Simulation summary

ZnPd₆Mo (space group P4/mmm), neutral molybdenum vacancy, 32-atom host supercell / HSE12 / density of states within about 0.4 eV of the Fermi level: 0.458 states/eV per atom
SrAu3Si2 (space group P-1), Sn substituting for Si (6-fold site), 1 in 8 / OFR2 / density of states within about 0.4 eV of the Fermi level: 0.365 states/eV per atom
MnFe2Ni2 (space group R-3m), Ru substituting for Fe, 1 in 14 / AM05 / density of states within about 0.4 eV of the Fermi level: 1.277 states/eV per atom / spin polarisation near the Fermi level: -22.52 % / largest spin moment on one atom: 2.998 μB
Y7Sc7TeSe13 (space group R3) / optB88-vdW / density of states within about 0.4 eV of the Fermi level: 0.581 states/eV per atom
ScCu2Al (space group Fm-3m), neutral Al-on-Cu antisite, 32-atom cell / r²SCAN-L / density of states within about 0.4 eV of the Fermi level: 0.320 states/eV per atom
Sr3Au9Ag2 (space group C2/m), Ga substituting for Au (8-fold site), 1 in 18 / hybrid DFT (HSE06) / density of states within about 0.4 eV of the Fermi level: 0.275 states/eV per atom
Y4Au6SiGe (space group Fmm2) / DFT (r2SCAN) / density of states within about 0.4 eV of the Fermi level: 0.431 states/eV per atom
VWNb₂S₈ (space group Pmm2) / rVV10 / density of states within about 0.4 eV of the Fermi level: 0.623 states/eV per atom
Ta₄Ti₃HfSi₄ (space group Amm2) / DFT (r2SCAN) / density of states within about 0.4 eV of the Fermi level: 0.525 states/eV per atom / energy of mixing from TiTaSi and HfTaSi in the I4/mmm structure: 8.869 meV/atom
AlGa₃N₂Sb₂ (space group P1) / SCAN+rVV10 / density of states within about 0.4 eV of the Fermi level: 0.174 states/eV per atom
Sn₇Cu₂Sr₃ (space group P2/m) / hybrid DFT (HSE06) / density of states within about 0.4 eV of the Fermi level: 0.351 states/eV per atom
Cu₃Al (space group Pmmn) / DFT (r2SCAN) / density of states within about 0.4 eV of the Fermi level: 0.277 states/eV per atom
Sc₅SeS₅ (space group C2/m) / hybrid DFT (HSE06) / density of states within about 0.4 eV of the Fermi level: 0.303 states/eV per atom
Pd₅Si (space group Cmcm), silicon-site aluminum, 1 out of 6 / hybrid DFT (HSE06) / density of states within about 0.4 eV of the Fermi level: 0.445 states/eV per atom
Al₅Co₆Ta (space group Cmmm), neutral cobalt vacancy (8-fold site), 36-atom host supercell / DFT (r2SCAN) / density of states within about 0.4 eV of the Fermi level: 0.390 states/eV per atom / spin polarisation near the Fermi level: 33.56 % / net spin moment of the cell: 7.054 μB / largest spin moment on one atom: 0.777 μB
PdPtLa₂P₂ (space group P6̄m2), neutral lanthanum vacancy, 24-atom host supercell / hybrid DFT (HSE06) / density of states within about 0.4 eV of the Fermi level: 0.237 states/eV per atom
AlGa₃Sb₄ (space group I222), gallium-site magnesium (site 2 of 2), 1 out of 9 / rMS-RPBEl / density of states within about 0.4 eV of the Fermi level: 0.385 states/eV per atom
PVS4 (space group P-1) / rVV10 / density of states within about 0.4 eV of the Fermi level: 0.368 states/eV per atom / largest spin moment on one atom: 1.064 μB
GaNi₄Sc (space group F4̄3m) / WC / density of states within about 0.4 eV of the Fermi level: 0.770 states/eV per atom
Zn₆TiMg (space group P4/mmm) / r²SCAN+SOC / density of states within about 0.4 eV of the Fermi level: 0.504 states/eV per atom
ScB₄ (space group P4/mbm) / OFR2 / density of states within about 0.4 eV of the Fermi level: 0.135 states/eV per atom
VHfS₂Se₂, two-dimensional (2D) nanosheet / DFT (LDA) / density of states within about 0.4 eV of the Fermi level: 0.532 states/eV per atom / spin polarisation near the Fermi level: 59.14 % / largest spin moment on one atom: 1.014 μB
Ga₃InIr₄La₂ (space group P4̄m2), iridium-site ruthenium (site 1 of 3), x_Ru = 25% / DFT (PBEsol) / density of states within about 0.4 eV of the Fermi level: 0.541 states/eV per atom
RuSc₆Te₂ (space group P31m), scandium-site hafnium (11-fold site), 1 out of 18 / DFT (PBEsol) / density of states within about 0.4 eV of the Fermi level: 0.933 states/eV per atom
ZrN (zirconium nitride) (space group P6̄2m) / LAK / density of states within about 0.4 eV of the Fermi level: 0.544 states/eV per atom
Cu₆PdRh (space group P4/mmm), neutral copper vacancy (next to 8 Cu and 4 Pd), 32-atom host supercell / hybrid DFT (HSE06) / density of states within about 0.4 eV of the Fermi level: 0.365 states/eV per atom
InCo₄Se₈ (space group I4̄m2), selenium-site tellurium (3-fold site), 1 out of 16 / hybrid DFT (HSE06) / density of states within about 0.4 eV of the Fermi level: 0.261 states/eV per atom
Ti₅Hf₃N₈ (space group R3̄m), nitrogen-site oxygen (site 3 of 4), x_O = 12.5% / r²SCAN+D3(BJ) / density of states within about 0.4 eV of the Fermi level: 0.391 states/eV per atom
Ru₂B₃ (space group P6₃/mmc), boron-site gallium (6-fold site), 1 out of 24 / DFT (r2SCAN) / density of states within about 0.4 eV of the Fermi level: 0.225 states/eV per atom
Au₆NiMg (space group P4/mmm) / HISS / density of states within about 0.4 eV of the Fermi level: 0.262 states/eV per atom
InTi₂S (space group R3m), sulfur-site selenium, 1 out of 7 / DFT (PBEsol) / density of states within about 0.4 eV of the Fermi level: 0.734 states/eV per atom
TiRh6Au2 (space group Immm) / DFT (PBEsol) / density of states within about 0.4 eV of the Fermi level: 1.127 states/eV per atom / energy of mixing from TiRh8 and TiAu8 in the I4/mmm structure: 24.57 meV/atom